## zinc-blende Si0.5Ge0.5 (space group F-43m), (110)-oriented surface, H-terminated 7.9 Å slab
DFT-PBEsol results
distance between the slab's top and bottom atomic planes, not counting H: 5.818 angstrom
minimum interatomic distance excluding H atoms: 2.382 angstrom